Computed values

HSE06 run on hexagonal GeSb4Te7 (P-3m1), +2.4% uniaxial strain along [1-100], other dimensions held finished: theoretical minimum direct energy gap = 0.501 eV
r2SCAN run on Ba₂H₅Ir (#107) (remark: doubtful) finished: reciprocal of the direction-averaged inverse hole effective mass = 2.622 m₀
HSE06 run on AgInSeTe (R3m) (remark: doubtful) finished: theoretical minimum direct energy gap = 0.268 eV
r2SCAN run on MgPtSc (#63), -1.5% biaxial strain in the (001) plane finished: lowest zone-center optical phonon frequency (negative if imaginary) = 69.02 cm^-1
PET-OMat-S (machine-learned potential) run on GaMg₂N₄P (#31), +0.8% biaxial strain in the (001) plane finished: volume per atom = 11 Å^3/atom
r2SCAN+SOC run on IrMoRhW (#47) finished: DOS near E_F (about ±0.2 eV) = 0.466 states/eV per atom, Fermi velocity averaged over the Fermi surface = 7.109 10⁵ m/s
PBEsol run on GeMo₂Si₃ (#123) finished: compression modulus = 209 GPa
r2SCAN run on MgMo2O4 (Fd-3m), at 9 GPa (remark: without LO-TO splitting) finished: top zone-centre optical mode = 794 cm^-1
HSE06 run on Y2SbTe (P4/mmm) finished: ΔH_f = -1.5 eV atom⁻¹
GFN1-xTB (tight binding) run on HgPb₆Se₇ (#139) finished: lowest zone-center optical phonon frequency (negative if imaginary) = 12.38 cm^-1
PBEsol run on BiNaSr (#216) finished: compression modulus = 24 GPa
PBEsol+SOC run on Mn2CoZn (P4mm), at 5 GPa finished: DOS near E_F (about ±0.2 eV) = 0.929 states/eV per atom, highest spin moment of any atom = 3.082 Bohr magnetons, maximum absolute local orbital moment = 0.042 Bohr magnetons